Calculated properties

When WNF [P63cm] is calculated with r2SCAN, the enthalpy of formation is -1.36 eV/atom.
We ran r2SCAN on Ba3Zn3Bi4 [P63mc] and found that its ρ is 6.82 g cm⁻³, its energy relative to competing phases is 117 meV atom⁻¹ and its E_coh is 2.57 eV/atom.
We ran r²SCAN+rVV10 on La4AsO2 [C2/m] and found that its ρ is 6.46 g cm⁻³, its E_coh is 5.82 eV/atom and its electronic DOS g(EF) is 0.46 per eV per atom.
We ran r2SCAN on Co2NiAl4 [I4/mmm] (remark: the magnetic order is undecided) and found that its net magnetization is 0.00 μB/atom.
When CrMn2GeC [Cmcm] is calculated with r2SCAN, the largest atom-resolved magnetic moment is 2.64 Bohr magnetons, the net magnetization is 0.00 T, the absolute spin polarisation at the Fermi level is 0.00 % and the energy gain of the FM state over the most stable alternative spin configuration is -19 meV per magnetic atom.
When the (0001) surface plane of Fe3Co4B3 [P63mc] is calculated with r2SCAN, the γ_surf is 2.48 J m-2.
When SrNi2O4 [P21/m] is calculated with r²SCAN+U, the incompressibility is 136 GPa.
When Co4Rh5Pt [C2221] is calculated with r2SCAN, the largest atom-resolved magnetic moment is 2.19 Bohr magnetons, the net magnetization is 1.14 T, the absolute spin polarisation at the Fermi level is 23 % and the energy gain of the FM state over the most stable alternative spin configuration is 157 meV per magnetic atom.
We ran r²SCAN+U on CrP2O7 [P-1] and found that its incompressibility is 54 GPa.
We ran r2SCAN on K4Ti5(CN2)10 [C2/m] and found that its enthalpy of formation is -0.49 eV/atom.
When Nb6Mn6BeSi4B [P-62m] (double counting: fixed, bands: pbesol, kelvin: 600) is calculated with PBEsol+DMFT at 600 K with a fixed double counting, the magnetic-ion share of the DMFT DOS at the gap edge where that share is smaller (0 if gapless or if a wide band sets the gap) is 0.00 %.
We ran the relaxation of a second structure type (r²SCAN) on RhPdAs [P4/nmm] and found that its DFT band gap in the half-Heusler structure is 0.00 eV.